Compound & Case & Functional & Result \\
\hline
colquiriite-type LiCaGaF6 & negative charge carriers (e⁻) & HSE06 + SOC & 900 K Seebeck coefficient when doped to 1e+18 carriers per cubic centimeter -572 μV K⁻¹; 900 K Seebeck coefficient when doped to 1e+19 carriers per cubic centimeter -375 μV K⁻¹; 900 K Seebeck coefficient when doped to 1e+20 carriers per cubic centimeter -189 μV K⁻¹ \\
brucite-type Mn(OH)2 & - & r2SCAN+U+rVV10 & d_NN(O–H) 0.96 Å; d_NN(Mn–O) 2.20 Å \\